Crystal	System	Method	Remark	Log10 of the Eyring rate per bond in s⁻¹ (80 °C, 1 mol/L of etchant)
Zn-O bond-breaking reaction between HF and Zn(OH)(H2O)2-OIn(OH)2(H2O) in water (model cluster for oxides of In, Ga, Zn or Sn, including IGZO and ITO)	3 further explicit waters, etchant at 1 mol/L, a path on which the metal first binds the new group	ωB97M-V/C-PCM//B3LYP-D4	this method missed its lab check; the change with temperature is unreliable; the metal has fewer neighbors than in many solids, so may react far more easily than its film; the metal may hold too few waters; ωB97M-V's barriers on metals are below measured ones; forms with a further bridge, which can be much lower, were left out	6.5